{"formula": "P2O5(100) covered by Au(110)", "xc": "r²SCAN+rVV10", "remark": "this method failed a lab check: work of separation", "work of separation (WoS) [J m⁻²]": 0.250}
{"formula": "Ba3W2O9(01-12) on Ta3N5(001)", "xc": "r²SCAN+rVV10 with HSE06 band edges", "VBM of Ba3W2O9 relative to Ta3N5 [eV]": -2.40, "CBM of Ba3W2O9 relative to Ta3N5 [eV]": 0.289}
{"formula": "I41/amd Sn(100) on R-3m Y2C(0001), fit 2", "xc": "r²SCAN+rVV10", "work of separation (WoS) [J m⁻²]": 2.48, "minimum distance across the interface d_min [angstrom]": 3.12, "contact potential difference (CPD) [eV]": 0.0587}
{"formula": "TiN(100) covered by ScPd3(100)", "xc": "r²SCAN+rVV10", "work of separation (WoS) [J m⁻²]": 2.17, "minimum distance across the interface d_min [angstrom]": 2.24, "contact potential difference (CPD) [eV]": 1.89}
{"formula": "YSe(100) covered by In(101)", "xc": "r²SCAN+rVV10", "work of separation (WoS) [J m⁻²]": 1.06, "minimum distance across the interface d_min [angstrom]": 3.18, "contact potential difference (CPD) [eV]": 1.19}
{"formula": "junction between AlGaAs (75% Al) and InAlAs (12.5% In) (substrate: GaAs(001))", "xc": "HSE06 with spin–orbit coupling", "CBM of In0.125Al0.875As relative to Al0.75Ga0.25As [eV]": -0.106, "VBM of Al0.75Ga0.25As relative to In0.125Al0.875As [eV]": 0.0142, "computed Eg(Al0.75Ga0.25As) [eV]": 1.96, "computed Eg(In0.125Al0.875As) [eV]": 1.87}
{"formula": "half-Heusler ScPtSb", "sg": "F-43m", "xc": "r2SCAN", "computed bandgap energy [eV]": 0.75}
{"formula": "CdBr2(0001) [4H polytype] on AlP(111)A", "xc": "r²SCAN+rVV10 with HSE06 band edges", "VBM of CdBr2 relative to AlP [eV]": -3.13, "CBM of CdBr2 relative to AlP [eV]": -1.51}
{"formula": "Ca2Si(001) on TlF(100)", "xc": "r²SCAN+rVV10 with HSE06 band edges", "VBM of Ca2Si relative to TlF [eV]": 2.99, "CBM of Ca2Si relative to TlF [eV]": 0.173}
{"formula": "MoSe2(0001) covered by CrSBr(001)", "xc": "r²SCAN+rVV10", "work of separation (WoS) [J m⁻²]": 0.220, "minimum distance across the interface d_min [angstrom]": 3.59, "dipole potential step across the interface [eV]": 0.253}
{"formula": "YbSi2(11-20)/Bi2Se3(0001) Schottky contact", "xc": "r²SCAN+rVV10 with HSE06 band edges", "remark": "this method failed a lab check: a barrier's change between two metals on one substrate", "hole injection barrier [eV]": 1.22}
{"formula": "P-6m2 GaSe(0001) on R-3c NaNO3(0001)", "xc": "r²SCAN+rVV10", "work of separation (WoS) [J m⁻²]": 0.142, "minimum distance across the interface d_min [angstrom]": 3.24, "dipole potential step across the interface [eV]": 0.155}